First-principles data

[HSE06 hybrid DFT] K2Cd(N3)4 (space group C2/m): calculated min. direct gap = 4.18 eV
[r2SCAN meta-GGA] LiGdCu4 (space group F-43m): maximum local magnetic moment = 7.14 Bohr magnetons, saturation magnetic polarisation J_s = 0.00 T, modulus of the electron spin polarization P(E_F) = 0.00 %, energy advantage of parallel spin alignment over the best alternative arrangement = -22 meV per magnetic atom
[r2SCAN meta-GGA] Cu2CdSiSe2S2 (space group C2): magnetization M = 0.00 μ_B/atom
[r2SCAN meta-GGA] Ag8PdGa7O16 (space group C2/m), (20-1) surface (remark: may be polar): surface energy per unit area = 1.32 J/m^2
[DFT-LDA] Ta2S (space group Pbcm), N_i defect: binding energy E_b of one inserted N atom = 1.89 eV, excess volume of the cell with one added N atom over the pristine cell = 4.9 Å³, change in total magnetic moment of the cell on adding one N atom = 0.00 Bohr magnetons
[r2SCAN meta-GGA] ThRuAsN (space group P4/nmm): elongation of the Wulff shape = 1, flatness of the minimum-surface-energy crystal shape = 1.45, percentage of total facet area from the dominant form in the equilibrium morphology = 31 %, weighted surface energy of the Wulff shape = 1.44 J/m^2, formation energy of a 5-nanometer particle = -1.135 eV per atom, sphericity of the Wulff shape = 0.93
[the study of doping limits (r2SCAN+rVV10, against HSE06's band edges)] NaYTe2 (space group R-3m): VBM-referenced Fermi energy at the hole-doping limit = -0.03 eV, upper limit of the Fermi level under n-type doping, measured down from the CBM = -0.606 eV
[r2SCAN+rVV10] TaGa (space group Cmcm): compression modulus = 189 GPa
[r2SCAN meta-GGA] Hf24MnSi15 (space group Imm2): magnetization M = 0.07 μ_B/atom
[r2SCAN+rVV10] Pb3GeTe4 (space group P4/mmm): shear modulus = 30 GPa, E = 73 GPa
[r2SCANh] CuAu-ordered InGaSb2: calculated min. direct gap = 0.47 eV, calculated density = 5.61 g/cc, energy above the convex hull of competing phases = 20 meV/atom [measured: Ga0.5In0.5Sb (alloy, F-43m): band gap = 0.34 eV]
[r2SCAN meta-GGA] HoTaN2 (space group Pnma) (remark: 4f moments left out): magnetization M = 0.00 μ_B/atom